Simulation summary

## Zr at the Σ9 (221)[1-10] symmetric tilt grain boundary in bcc Mo, substituting on the most compressed Mo site, one solute atom per 0.89 nm²
r²SCAN results
remark: this method missed its lab check
E_seg vs. substitutional solute in bulk Mo (E_seg < 0: segregation favored): 0.86 eV